Simulation summary

DD-RSH-CAM run on YWN3 in #161 finished: theoretical band gap = 2.32 eV
GLLB-SC run on CaK2Se2 in #164, (10-10)-plane biaxial strain: -0.8% (remark: doubtful) finished: hole mass (harmonic mean over directions) = 3.248 m_e
PBEsol run on In2Al3P5 in #160 finished: energy of formation = -0.40 eV per atom
GAM run on C6Br4O6Ru2 in #12, +3.6% [100]/[010] shear strain (remark: doubtful) finished: mean electron mass = 3.89 electron masses
HSE06 run on MnPb4S2Te3 in #107 finished: largest spin moment on one atom = 4.532 μB
HISS run on CrTa4NbGe6 in P2/m finished: density of states within about 0.4 eV of the Fermi level = 0.384 states/eV per atom, spin polarisation near the Fermi level = 7.03 %, largest spin moment on one atom = 3.607 μB
HSE06 run on Ga3PAs2 in #119 finished: theoretical smallest direct gap = 1.755 eV
TM run on Cr2FeN in #194 finished: volume = 9.5 Å³ per atom